When Cl [Cmce] (P = 6 GPa) is calculated with DD-PBE0, the calculated lowest direct band-gap energy E<sub>dir</sub> is 4.492 eV. When XeC<sub>2</sub>O<sub>4</sub>F<sub>2</sub> [C2/m] ((100) in-plane biaxial strain of -4.5%, no out-of-plane cell relaxation) is calculated with HSE12, the calculated lowest direct band-gap energy E<sub>dir</sub> is 5.290 eV. When FrMnBi [P4/nmm] is calculated with SOGGA, the electron effective mass m* is 0.09 mₑ. We ran DFT-PBEsol on NpPd<sub>2</sub>Si<sub>2</sub> [I4/mmm] ((110) in-plane biaxial strain of +3.6%, no out-of-plane cell relaxation) (remark: not the ground state) and found that its D(E) averaged from about 0.2 eV below to about 0.2 eV above E<sub>F</sub> is 1.823 states/eV per atom, its electron spin polarization in an energy window around E<sub>F</sub> is 62.54 %, its maximum local spin moment is 3.527 μ_B, its E(ε) − E(0) is 41.76 meV/atom and its half-trace of the in-plane stress tensor (compression negative) is 10.37 GPa.